| Compound | Symmetry | Theory | Calculated E_g^dir [eV] |
|---|---|---|---|
| FeH2P3O10 | P21/c | HSE06 | 4.41 |